DFT (r2SCAN) predicts that YAu8Zn4 [I4/mmm] has a reflectance (λ = 450 nm) of 65 %, a reflectance (λ = 550 nm) of 73 %, a reflectance (λ = 633 nm) of 79 % and a reflectance (λ = 650 nm) of 79 %.
DFT (r2SCAN) predicts that SrMg2AuGa [I4mm] has a reflectance (λ = 450 nm) of 63 %, a reflectance (λ = 550 nm) of 68 %, a reflectance (λ = 633 nm) of 70 % and a reflectance (λ = 650 nm) of 68 %.
DFT (r2SCAN) gives BaCaPtGa [Amm2] a reflectance (λ = 450 nm) of 47 %, a reflectance (λ = 550 nm) of 50 %, a reflectance (λ = 633 nm) of 49 % and a reflectance (λ = 650 nm) of 47 %.
DFT (r2SCAN) gives Hf6N5 [C2/m] a reflectance (λ = 450 nm) of 64 %, a reflectance (λ = 550 nm) of 68 %, a reflectance (λ = 633 nm) of 66 % and a reflectance (λ = 650 nm) of 66 %.
DFT (r2SCAN) predicts that La2Pt3Ga4Al [P-4m2] has a reflectance (λ = 450 nm) of 49 %, a reflectance (λ = 550 nm) of 50 %, a reflectance (λ = 633 nm) of 56 % and a reflectance (λ = 650 nm) of 57 %.
DFT (r2SCAN) gives SrAg8Al4 [I4/mmm] a reflectance (λ = 450 nm) of 64 %, a reflectance (λ = 550 nm) of 65 %, a reflectance (λ = 633 nm) of 70 % and a reflectance (λ = 650 nm) of 70 %.
DFT (r2SCAN) gives Sc5Ti [Cmmm] a reflectance (λ = 450 nm) of 45 %, a reflectance (λ = 550 nm) of 46 %, a reflectance (λ = 633 nm) of 44 % and a reflectance (λ = 650 nm) of 44 %.
DFT (r2SCAN) predicts that CoNiPt [Imm2] has a reflectance (λ = 450 nm) of 65 %, a reflectance (λ = 550 nm) of 66 %, a reflectance (λ = 633 nm) of 68 % and a reflectance (λ = 650 nm) of 69 %.
DFT (r2SCAN) gives PdAu3 [I4/mmm] a reflectance (λ = 450 nm) of 53 %, a reflectance (λ = 550 nm) of 55 %, a reflectance (λ = 633 nm) of 58 % and a reflectance (λ = 650 nm) of 59 %.
DFT (r2SCAN) predicts that YAu3Al [P2_1/m] has a reflectance (λ = 450 nm) of 53 %, a reflectance (λ = 550 nm) of 63 %, a reflectance (λ = 633 nm) of 65 % and a reflectance (λ = 650 nm) of 65 %.
DFT (r2SCAN) gives ordered Hf0.5Zr0.5Sb0.5P0.5 [P6_3mc] a reflectance (λ = 450 nm) of 42 %, a reflectance (λ = 550 nm) of 45 %, a reflectance (λ = 633 nm) of 44 % and a reflectance (λ = 650 nm) of 45 %.
DFT (r2SCAN) gives Eu3Ga2 [C2/c] a reflectance (λ = 450 nm) of 43 %, a reflectance (λ = 550 nm) of 49 %, a reflectance (λ = 633 nm) of 52 % and a reflectance (λ = 650 nm) of 53 %.
DFT (r2SCAN) gives Sc3C2F [Immm] a reflectance (λ = 450 nm) of 30 %, a reflectance (λ = 550 nm) of 33 %, a reflectance (λ = 633 nm) of 34 % and a reflectance (λ = 650 nm) of 34 %.
DFT (r2SCAN) gives PdPt4Ag4 [I4/mmm] a reflectance (λ = 450 nm) of 57 %, a reflectance (λ = 550 nm) of 61 %, a reflectance (λ = 633 nm) of 64 % and a reflectance (λ = 650 nm) of 64 %.
DFT (r2SCAN) predicts that AgZnIn [P3m1] has a reflectance (λ = 450 nm) of 85 %, a reflectance (λ = 550 nm) of 82 %, a reflectance (λ = 633 nm) of 82 % and a reflectance (λ = 650 nm) of 82 %.
DFT (r2SCAN) predicts that BaIn11Ga [C2/m] has a reflectance (λ = 450 nm) of 83 %, a reflectance (λ = 550 nm) of 82 %, a reflectance (λ = 633 nm) of 83 % and a reflectance (λ = 650 nm) of 83 %.
DFT (r2SCAN) gives Mg2CuAg [Fm-3m] a reflectance (λ = 450 nm) of 82 %, a reflectance (λ = 550 nm) of 81 %, a reflectance (λ = 633 nm) of 68 % and a reflectance (λ = 650 nm) of 66 %.
DFT (r2SCAN) gives LaCu2InSn [P4/nmm] a reflectance (λ = 450 nm) of 46 %, a reflectance (λ = 550 nm) of 49 %, a reflectance (λ = 633 nm) of 49 % and a reflectance (λ = 650 nm) of 50 %.
DFT (r2SCAN) gives Ti5C4N [Immm] a reflectance (λ = 450 nm) of 45 %, a reflectance (λ = 550 nm) of 44 %, a reflectance (λ = 633 nm) of 44 % and a reflectance (λ = 650 nm) of 43 %.
r²SCAN+rVV10 predicts that PtZr6Br15 [Im-3m] has a reflectance (λ = 450 nm) of 27 %, a reflectance (λ = 550 nm) of 19 %, a reflectance (λ = 633 nm) of 23 % and a reflectance (λ = 650 nm) of 25 %.
DFT (r2SCAN) gives La2Co [C2/m] a reflectance (λ = 450 nm) of 58 %, a reflectance (λ = 550 nm) of 58 %, a reflectance (λ = 633 nm) of 57 % and a reflectance (λ = 650 nm) of 56 %.
DFT (r2SCAN) predicts that Sc3Ir3Ge2Si [P-62m] has a reflectance (λ = 450 nm) of 40 %, a reflectance (λ = 550 nm) of 41 %, a reflectance (λ = 633 nm) of 51 % and a reflectance (λ = 650 nm) of 53 %.
DFT (r2SCAN) predicts that Sc8RhGa3 [P6_3mc] has a reflectance (λ = 450 nm) of 46 %, a reflectance (λ = 550 nm) of 53 %, a reflectance (λ = 633 nm) of 52 % and a reflectance (λ = 650 nm) of 53 %.
DFT (r2SCAN) predicts that Y2Pd2Ge3 [Cmcm] has a reflectance (λ = 450 nm) of 47 %, a reflectance (λ = 550 nm) of 47 %, a reflectance (λ = 633 nm) of 46 % and a reflectance (λ = 650 nm) of 46 %.
DFT (r2SCAN) gives CoNiCu2 [R3m] a reflectance (λ = 450 nm) of 61 %, a reflectance (λ = 550 nm) of 65 %, a reflectance (λ = 633 nm) of 70 % and a reflectance (λ = 650 nm) of 70 %.
r²SCAN+rVV10 gives BaIrSb2 [Cmcm] a reflectance (λ = 450 nm) of 44 %, a reflectance (λ = 550 nm) of 44 %, a reflectance (λ = 633 nm) of 42 % and a reflectance (λ = 650 nm) of 42 %.
r²SCAN+rVV10 predicts that BaSr2Zn2Si2 [R-3m] has a reflectance (λ = 450 nm) of 42 %, a reflectance (λ = 550 nm) of 46 %, a reflectance (λ = 633 nm) of 41 % and a reflectance (λ = 650 nm) of 41 %.
DFT (r2SCAN) predicts that NbVNi [Amm2] has a reflectance (λ = 450 nm) of 61 %, a reflectance (λ = 550 nm) of 60 %, a reflectance (λ = 633 nm) of 62 % and a reflectance (λ = 650 nm) of 62 %.
DFT (r2SCAN) predicts that PaPdSi [P3m1] has a reflectance (λ = 450 nm) of 51 %, a reflectance (λ = 550 nm) of 49 %, a reflectance (λ = 633 nm) of 58 % and a reflectance (λ = 650 nm) of 57 %.
DFT (r2SCAN) gives Mg8RuGa2 [C2/m] a reflectance (λ = 450 nm) of 67 %, a reflectance (λ = 550 nm) of 63 %, a reflectance (λ = 633 nm) of 62 % and a reflectance (λ = 650 nm) of 62 %.
DFT (r2SCAN) predicts that Ti3MnRu2Al3 [P-62m] has a reflectance (λ = 450 nm) of 55 %, a reflectance (λ = 550 nm) of 59 %, a reflectance (λ = 633 nm) of 56 % and a reflectance (λ = 650 nm) of 55 %.
DFT (r2SCAN) predicts that MgZr2Rh [P4mm] has a reflectance (λ = 450 nm) of 52 %, a reflectance (λ = 550 nm) of 57 %, a reflectance (λ = 633 nm) of 55 % and a reflectance (λ = 650 nm) of 57 %.